According to r2SCAN meta-GGA, YPd6Ge4 (P-6m2) has a mean Bader charge (Y) of 1.76 e, a mean Bader charge (Pd) of -0.41 e and a mean Bader charge (Ge) of 0.18 e. At the r²SCAN+rVV10 level, (NH4)2SnP4O13 (P-1) shows a mean Bader basin volume (N) of 15.4 Å³, a mean Bader basin volume (H) of 2.6 Å³, a mean Bader basin volume (Sn) of 9.4 Å³, a mean Bader basin volume (P) of 2.9 Å³ and a mean Bader basin volume (O) of 16.3 Å³. At the r2SCAN meta-GGA level, MoSeBr (F-43m) shows a distance to the next valence band of 0.00 eV. At the r2SCAN meta-GGA level, LaAg10Zn2 (Fmmm) shows a colour CIELAB (L*) of 89, a colour CIELAB (a*) of 0.00, a colour CIELAB (b*) of 5 and a colour CIELAB (C*) of 5. According to r2SCAN meta-GGA, NaCuTiSeS2 (Cmcm) has a states at the Fermi level per eV per atom of its element (Cu 3d) of 0.034, a states at the Fermi level per eV per atom of its element (Ti 3d) of 0.61, a states at the Fermi level per eV per atom of its element (Se 4p) of 0.067 and a states at the Fermi level per eV per atom of its element (S 3p) of 0.040. At the r2SCAN meta-GGA level, SrLa3Rh4O12 (Pm) shows a states at the Fermi level of 0.35 per eV per atom. At the r²SCAN+rVV10 level, Ba5Bi2Sb (Pbam) shows a formation energy of -1.16 eV/atom. At the r2SCAN meta-GGA level, V6RuRh5 (P2/m) shows a field gradient Vzz (Ru) of -2.66 ×10²¹ V/m², a field gradient's asymmetry (Ru) of 0.88, a quadrupole coupling size (Ru) of 29.6 MHz and a highest NQR line (Ru) of 7.99 MHz.